Simulation summary

adsorbed CH2CNCH2 on Cu(111) / rev-vdW-DF2 / q_Bader(ads) -0.41 e / work function shift on adsorption at 1 adsorbate per 0.9 nm² -0.91 eV / highest-frequency harmonic mode of the adsorbate 3113 cm⁻¹
adsorbed CN on Ir(211) / rev-vdW-DF2 / q_Bader(ads) -0.78 e / work function shift on adsorption at 1 adsorbate per 1.09 nm² 0.06 eV / highest-frequency harmonic mode of the adsorbate 1094 cm⁻¹
SiH3SiHSiH3 on the Ni/Si-terminated NiSi(111) surface at an initial Si adatom coverage of 2.6 nm⁻², lateral cell area: 1.16 nm² / rev-vdW-DF2 / q_Bader(ads) 0.08 e / work function change upon adsorption, ΔΦ -0.13 eV / highest-frequency harmonic mode of the adsorbate 2155 cm⁻¹
atomic oxygen adsorbed on the Ge(100)-(2×1) surface with one OH and one H per dimer, all OH groups on the same side of the dimer row, at an adsorbate coverage of 0.78 per square nanometre / r2SCAN+rVV10 (remark: a bond of the surface opens) / total Bader charge summed over the adsorbate atoms, net of nuclear charge -1.26 e / E_vac(after adsorption) − E_vac(before adsorption) 0.08 eV / absolute net spin population of the adsorbate from Hirshfeld analysis 0.00 μ_B